Calculated properties

Ge15C in P1, neutral F interstitial, 32-atom cell; GGA-PBEsol; DOS near E_F (about ±0.4 eV): 0.152 states/eV per atom
La8As4SbP3 in #139; GGA-PBEsol; formation energy per atom: -1.49 eV/atom
BaH5O3Cl in #129, Ba-site Lu, 1/4 substitution; r2SCAN+rVV10; substitutional energy: 3.52 eV
ThLi2Br6 in #162, sheet, layer number N = 1; rVV10; cleavage energy E_cl: 0.23 J/m²
Cu2SrSe2 in #164, (10-11) facet, slab thickness = 9.5 Å; r²SCAN; IP: 3.70 eV
ordered Sc0.5Al0.5N in #156, Al-site Sn (site 1 of 2), 1/8 substitution; B3PW91; theoretical maximum gap around the Fermi energy: 3.842 eV; theoretical energy gap between occupied and unoccupied states: 0.000 eV
RhIr2 in #141, (001) facet, slab thickness = 11.4 Å; GGA-PBEsol; specific surface energy: 3.06 J/m²
BiAuOS in #67; GGA-PBEsol; atomic volume: 17.9 Å^3/atom
TiSiGe in Fdd2; r²SCAN; volumetric mass density: 5.518 g/cm³; average nearest-neighbor distance: 2.577 Å; length of lattice vector a: 4.910 Å; unit-cell parameter b: 8.635 Å; c: 8.436 Å; average nearest-neighbor distance around Si (CN = 10): 2.725 Å
ZrScTe in #129, Sc-site W, 1/8 substitution; r²SCAN; DOS near E_F (about ±0.4 eV): 0.680 states/eV per atom
Zr8N2O in #12, neutral Zr monovacancy (12-fold site), 33-atom supercell; r²SCAN; DOS near E_F (about ±0.4 eV): 0.616 states/eV per atom
SnMg2SiAs4 in #82; GGA-PBEsol; longitudinal wave velocity of the polycrystalline aggregate: 4.683 km/s; v_t (polycrystal): 2.442 km/s; Debye temperature Θ_D from the average sound velocity: 276.6 K